Within r²SCAN+rVV10, the band of the antisymmetric C-H stretch of CH3 bonded to Si (6 modes per cell) at the reacting site after the step O-H* + SiMe3(NMe2) → O-SiMe3* + HNMe2 on hydroxylated wurtzite ZnO(0001) surface at a bridging OH coverage of 5.6 nm⁻² (1.1 nm² surface cell) (remark: such values missed their lab check in r2SCAN+rVV10; the slab has an unscreened polarization field; the product may have lower forms) is found to have an intensity-weighted centroid of the harmonic frequencies of 3080 cm^-1, a Morse estimate of the anharmonic vibrational wave number of 2951 cm^-1 and a harmonic frequency with H replaced by D of 2277 cm^-1.